{"formula": "LaPt2In intermetallic", "sg": "No. 194", "xc": "DFT (r2SCAN)", "absorption cross section per particle volume (C_abs/V) for a small sphere immersed in water, 400 to 700 nm [μm²/μm³]": 22, "absorption cross section per particle volume (C_abs/V) for a small sphere immersed in water, 700 to 1350 nm [μm²/μm³]": 5.8}